Simulation summary

| Crystal | Space group | System | Method | Result |
|---|---|---|---|---|
| VZr<sub>2</sub>CN<sub>2</sub> | P3m1 | in the unit cell of HfZr<sub>2</sub>CN<sub>2</sub> | DFT-PBEsol | nearest-neighbor distance averaged over all atoms 2.241 Å; V-site bond length averaged over the 6 nearest neighbours 2.229 Å |
| B2 YZn | - | uniaxial strain ∥ [001]: +3%, transverse dimensions constant | DFT-PBEsol | nearest-neighbor distance averaged over all atoms 3.080 Å; shortest Y–X distance (X in the first shell) 3.080 Å; first-shell Y bond distance (max.) 3.080 Å |
| C15 ZrMo<sub>2</sub> | - | under biaxial strain of +2.4% in the (001) plane, other dimensions fixed | DFT-PBEsol | nearest-neighbor distance averaged over all atoms 2.842 Å; shortest Mo–X distance (X in the first shell) 2.694 Å; first-shell Mo bond distance (max.) 2.726 Å |
| rock-salt HfC | - | uniaxial strain ∥ [001]: +3%, transverse dimensions constant | DFT-PBEsol | nearest-neighbor distance averaged over all atoms 2.303 Å; shortest C–X distance (X in the first shell) 2.303 Å; first-shell C bond distance (max.) 2.373 Å |
| KTaO<sub>3</sub> | Pm-3m | under biaxial strain of +1.5% in the (001) plane, other dimensions fixed | DFT-PBEsol | nearest-neighbor distance averaged over all atoms 2.177 Å; shortest Ta–X distance (X in the first shell) 1.995 Å; first-shell Ta bond distance (max.) 2.025 Å |
| cubic perovskite RbZnF<sub>3</sub> | Pm-3m | in the unit cell of KZnF<sub>3</sub> | DFT-PBEsol | nearest-neighbor distance averaged over all atoms 2.191 Å; Rb-site bond length averaged over the 12 nearest neighbours 2.862 Å |
| CaSiO3 | R-3c | on the lattice of CaCO3 | DFT-PBEsol | nearest-neighbor distance averaged over all atoms 1.696 Å; Si-site bond length averaged over the 3 nearest neighbours 1.564 Å |
| hexagonal WC | P-6m2 | under biaxial strain of +2.25% in the (10-10) plane, other dimensions fixed | DFT-PBEsol | nearest-neighbor distance averaged over all atoms 2.216 Å; shortest C–X distance (X in the first shell) 2.216 Å; first-shell C bond distance (max.) 2.231 Å |
| ZrGa3 | I4/mmm | on the lattice of TiGa3 | DFT-PBEsol | nearest-neighbor distance averaged over all atoms 2.648 Å; Zr-site bond length averaged over the 12 nearest neighbours 2.793 Å |
| K<sub>2</sub>Te | Fm-3m | uniaxial strain ∥ [001]: +2%, transverse dimensions constant | DFT-r2SCAN | nearest-neighbor distance averaged over all atoms 3.568 Å; shortest K–X distance (X in the first shell) 3.568 Å; first-shell K bond distance (max.) 3.568 Å |
| WNbCSi | Pmm2 | in the unit cell of WMoCSi | DFT-r2SCAN | nearest-neighbor distance averaged over all atoms 2.280 Å; Nb-site bond length averaged over the 2 nearest neighbours 2.227 Å |
| MoB | P-6m2 | on the lattice of MoC | DFT-PBEsol | nearest-neighbor distance averaged over all atoms 2.181 Å; B-site bond length averaged over the 6 nearest neighbours 2.181 Å |
| α-Zr | P6<sub>3</sub>/mmc | under biaxial strain of +2% in the (0001) plane, other dimensions fixed | DFT-PBEsol | nearest-neighbor distance averaged over all atoms 3.174 Å; shortest Zr–X distance (X in the first shell) 3.174 Å; first-shell Zr bond distance (max.) 3.245 Å |
| γ-ZrH | P4<sub>2</sub>/mmc | applied [001]–[100] shear of +0.75% | DFT-PBEsol | nearest-neighbor distance averaged over all atoms 2.024 Å; shortest Zr–X distance (X in the first shell) 2.024 Å; first-shell Zr bond distance (max.) 2.027 Å |
| NiCoSi2 | P4/mmm | on the lattice of RuCoSi2 | DFT-PBEsol | nearest-neighbor distance averaged over all atoms 2.450 Å; Ni-site bond length averaged over the 14 nearest neighbours 2.630 Å |
| ScS | Fm-3m | in the unit cell of ScSe | DFT-PBEsol | nearest-neighbor distance averaged over all atoms 2.698 Å; S-site bond length averaged over the 6 nearest neighbours 2.698 Å |
| anti-CdI2-type Ag<sub>2</sub>O | - | in the unit cell of Ag<sub>2</sub>F | DFT-PBEsol | nearest-neighbor distance averaged over all atoms 2.355 Å; O-site bond length averaged over the 6 nearest neighbours 2.355 Å |
| ordered Ga<sub>0.5</sub>Al<sub>0.5</sub>N | R3m | under biaxial strain of +1.6% in the (0001) plane, other dimensions fixed | DFT-PBEsol | nearest-neighbor distance averaged over all atoms 1.923 Å; shortest Al–X distance (X in the first shell) 1.900 Å; first-shell Al bond distance (max.) 1.933 Å |
| AlBP<sub>2</sub> | R3m | uniaxial strain ∥ [11-20]: +2%, transverse dimensions constant | DFT-PBEsol | nearest-neighbor distance averaged over all atoms 2.082 Å; shortest B–X distance (X in the first shell) 1.971 Å; first-shell B bond distance (max.) 2.144 Å |
| NbRh<sub>3</sub> | Pm-3m | in the unit cell of HfRh<sub>3</sub> | DFT-PBEsol | nearest-neighbor distance averaged over all atoms 2.754 Å; Nb-site bond length averaged over the 12 nearest neighbours 2.754 Å |
| YGaN2 | P-4m2 | +1.5% biaxial strain in the (110) plane, other dimensions held | DFT-PBEsol | nearest-neighbor distance averaged over all atoms 2.087 Å; shortest Ga–X distance (X in the first shell) 2.039 Å; first-shell Ga bond distance (max.) 2.039 Å |
| zinc-blende AlP | F-43m | +2.4% shear strain between [110] and [001] | DFT-PBEsol | nearest-neighbor distance averaged over all atoms 2.358 Å; shortest P–X distance (X in the first shell) 2.358 Å; first-shell P bond distance (max.) 2.379 Å |
| Ga<sub>2</sub>AlAs<sub>3</sub> | I-4m2 | in the unit cell of Ga<sub>2</sub>AlP<sub>3</sub> | DFT-PBEsol | nearest-neighbor distance averaged over all atoms 2.359 Å; As-site bond length averaged over the 4 nearest neighbours 2.359 Å |
| tetragonal YC<sub>2</sub> | I4/mmm | applied [001]–[100] shear of +2.25% | DFT-PBEsol | nearest-neighbor distance averaged over all atoms 1.675 Å; shortest Y–X distance (X in the first shell) 2.425 Å; first-shell Y bond distance (max.) 2.657 Å |